DFT results

When a C atom (bonded to 2 H, C and Al; one of 2 alike) of intact adsorbed AlEt3 on pristine TiN (100) facet (coverage 0.86 per nm²) is calculated with r2SCAN ΔSCF on r2SCAN+rVV10 geometries (remark: not checked against measurements; the hole is probably overscreened in this small cell), the core-level C 1s binding-energy shift (relative to C bonded to 2 H, C and Al in gaseous AlEt3, after adding the adsorbate-free surface's work function) is -2.09 eV and the final-state (screening) part of the C 1s shift (relative to C bonded to 2 H, C and Al in gaseous AlEt3, after adding the adsorbate-free surface's work function) is -1.92 eV.